First-principles data

At the ωB97M-V//ωB97X-D3(BJ) level, gaseous FeOF (name: fluorooxoiron) shows a Fe 3d contribution to the orbital occupied by the extra electron at the optimized anion geometry of 100 % and an excess-electron orbital RMS radius (optimised anion) of 0.8 angstrom. According to r2SCAN, Ni-doped Ag Σ5 (310)[001] symmetric tilt grain boundary (fcc) (one solute atom per 1.07 nm²) (remark: not checked against measurements) has an E_seg^FS (substitutional site in bulk Ag → most stable site on either fracture surface, negative = bound) of -0.05 eV. At the PBEsol level, the β-Ga2O3 (-203) twin boundary (remark: from thin grains and few k-points, so it can be tenths of an eV off; the two grains' band edges are offset, which narrows the gap; may depend on the cell's size) shows a highest filled level measured from the bulk valence band maximum of 0.38 eV and a lowest unoccupied state energy referenced to the bulk conduction-band minimum of -0.22 eV. At the PBEsol + Landauer transport level, the Σ73 (1 1 12)[1-10] symmetric tilt grain boundary in bcc Ta (remark: the same calculation in r2SCAN missed its lab check) shows an areal resistance of 0.489 fΩ m², a mean electron reflection probability of 47.0 % and a Landauer conductance per unit area of 0.9622 ×10¹⁵ S/m².